| compound | system | method | calculated minimum vertical band gap [eV] | lab value |
|---|---|---|---|---|
| 6H-ZnS | -4.5% biaxial strain parallel to (0001) | GLLB-SC | 3.417 | unstrained ZnS (6H, P63mc): band gap = 3.84 eV |